DFT results

formula & system & method & remark & distance from the Al atom to its nearest neighbour, S (charge +3) [Å] & distance from the Al atom to its nearest neighbour, S (charge +1) [Å] \\
\hline
zinc blende ZnS & Al interstitial (Al_i) & HSE06 & the guest may have taken a host atom's site; this charge state isn't settled & 2.24 & 2.36 \\